Computed values

Q: What does LDA give for Hf on nitride planes Al·Al·Al·Al·Al·Al·Al·Al·Al·Al·Al·Al on GaN at −2.4% strain, In in channel plane 2 (remark: planes in order from the GaN)?
A: The min. buckling of a nitride atomic layer is 0.58 Å, the depth of the two-dimensional electron gas is 3.42 Å and the subband splitting ΔE is 1.14 eV.

Task: estimate the LDA result for the −2%-strained GaN channel containing indium in plane 3, under an 11 ML aluminum nitride barrier capped with NbC (remark: planes in order from the GaN).
Answer: min. buckling of a nitride atomic layer 0.58 Å and depth of the two-dimensional electron gas 5.61 Å